{"formula": "4H-silicon carbide", "case": "Fe interstitial, net spin moment: 3 μB for charge +1, 2 μB for charge 0, metastable defect configuration for charge +1", "xc": "DD-r2SCAN", "remark": "such values missed their lab check", "emission width at 0 K (electron capture at charge +1) [eV]": 0.39, "emission width at 0 K (hole capture at charge 0) [eV]": 0.40}
{"formula": "clean wurtzite ZnO(10-10) surface", "case": "etch step HBr(g) → Br (on 1 Zn) + H (on 1 O) (HBr splitting its H-Br bond, starting over Zn and O), cell area 1.34 nm²", "xc": "r2SCAN+rVV10", "zero-point correction to the reaction energy (from the separated reactants to the product) [eV]": 0.16}
{"formula": "amorphous Al2O3 with 7.2 OH per nm²", "case": "C atom (in C2F3O2; bonded to 3 F and C) of reacted CF3COOH (split into C2F3O2 (on Al) and H (on O)), coverage 0.90 per nm²", "xc": "PBEsol ΔSCF on r2SCAN+rVV10 geometries", "remark": "not checked against measurements; one small patch, and a learned potential made the glass; the surface is metastable, as it has a lower form; other products may be lower", "core-level C 1s binding-energy shift (relative to C bonded to 3 F and C in gaseous CF3COOH) [eV]": -1.42}
{"formula": "Ti(C6H6)2* → Ti(C6H6)* + C6H6* on Al-terminated γ-TiAl(110)", "xc": "harmonic transition-state theory on RPBE//rev-vdW-DF2", "remark": "may include the slab's own magnetism; the saddle is mainly another motion than the bond's breaking", "log10 of the backward rate constant in s⁻¹ (300 °C, per site at unit coverages)": -11.3, "log10 of the reaction probability per collision from the gas (300 °C)": -17.0}
{"formula": "indium arsenide", "sg": "F-43m, no. 216", "case": "arsenic on an indium site at a coherent twin boundary (CTB) on (111), ortho-twin, in the 0 charge state", "xc": "r2SCAN meta-GGA", "Bader charge of As (on the site nearest the fault plane) [e]": 0.26, "distance from As to its nearest atom (on the site nearest the fault plane) [Å]": 2.63, "Bader charge of As (far from the fault) [e]": 0.26, "distance from As to its nearest atom (far from the fault) [Å]": 2.632, "relaxation volume (far from the fault) [Å³]": 1.5}
{"formula": "Si–O bond cleavage in SiH2(OSiH3)–OSiH3 (HSQ cluster model) by HF in aqueous solution", "case": "plus 3 explicit H2O, etchant conc. 1 M, proceeding associatively", "xc": "ωB97M-V/SMD//B3LYP-D4", "remark": "this method missed its lab check", "Gibbs energy barrier at 25 °C (largest rise from the reactants or any minimum reached first) [kJ/mol]": 50.9, "log10 of the Eyring rate per bond in s⁻¹ (25 °C, 1 mol/L of etchant)": 3.9, "log10 of the second-order Eyring rate constant per bond in L mol⁻¹ s⁻¹ (25 °C, dilute limit)": 3.9}
{"formula": "amorphous Ga-Zn-O with Ga:Zn = 1:1", "case": "Zn atom (neighbours O at 1.93, 1.98, 1.99 and 2.04 Å; nearest metal Zn at 3.17 Å; 2.86 Å from the defect) at interstitial H (charge 0; as H on metal; nearest metals Zn at 1.7 Å, Zn at 2.4 Å, Ga at 2.6 Å, Zn at 2.9 Å and Ga at 3.0 Å)", "xc": "r2SCAN meta-GGA", "remark": "a learned potential made the glass; this form is never the stable one in HSE06", "net s spin on the atom (in its PAW sphere) [electrons]": -0.001, "net p spin on the atom (in its PAW sphere) [electrons]": -0.001, "net d spin on the atom (in its PAW sphere) [electrons]": 0.001}
{"formula": "near-surface diffusion of Cl deeper into Al/Ni-terminated NiAl(110)", "case": "1.4 Cl atoms/nm², from its most stable site on the surface to that 2.15 to 4.3 Å deep", "xc": "rev-vdW-DF2", "remark": "not checked against measurements; the saddle leads to a state with a displaced host atom", "rate prefactor (300 °C) [s⁻¹]": 1e+12}
{"formula": "clean (110) facet of rutile-structured TiO2", "case": "reaction Ti* + 4 CH3OH(g) → Ti vacancy holding 4 H + Ti(OCH3)4(g) at a top Ti atom (originally bonded to 5 O), 1.15 nm² supercell", "xc": "rev-vdW-DF2//r2SCAN+rVV10", "remark": "r2SCAN+rVV10 missed its lab check on which materials etch; sensitive to the slab's thickness", "overall reaction energy per atom removed [eV]": -0.92}
{"formula": "B_Rh in RhSi(011) (structure type MnP, Si termination, depth 0.8 Å)", "case": "shortest axis b, longest axis c, boron relaxes out of the lattice site", "xc": "BEEF-vdW on rescaled rev-vdW-DF2 geometries", "remark": "the same calculation in rev-vdW-DF2 missed its lab check on pure metals", "substitution energy (B taken from gaseous BH3 minus 3/2 H2, Rh returned to solid Rh) [eV]": 2.10, "segregation energy (from the like site 3.3 Å deep, negative if this site is favored) [eV]": -0.56}
{"formula": "HfO2 (amorphous, 6.7 surface OH per nm²)", "case": "surface O atom (bonded to 2 H and Hf; donating 2 H bonds to O; 1.4 Å below the adsorbate-free surface's top heavy atom) beside intact adsorbed CF3COOH, adsorbed at a surface density of 0.84 × 10¹⁴ per cm²", "xc": "r2SCAN on r2SCAN+rVV10 geometries", "remark": "one small patch, and a learned potential made the glass; at best metastable, as a reacted form is lower; a bond of the surface opens", "Bader charge of O (ground state) [e]": -1.38, "Bader charge of O (with the core hole, counting its charge) [e]": -0.85}
{"formula": "the reaction MoOCl4* → MoOCl3* + Cl* on Si-terminated tetragonal MoSi2(112) precovered with 12.1 O per nm²", "case": "1.24 nm² cell", "xc": "r2SCAN+rVV10//rev-vdW-DF2", "remark": "the same calculation in rev-vdW-DF2 missed its lab check on clean surfaces' barriers; the layer has a lower arrangement that the search missed; the surface itself rearranges; may include a further rebuilding of the surface; any barrier to entering the layer is left out; the top lies below the separated reactants or products", "energy of the transition state relative to the gas-phase reactant [eV]": -2.20}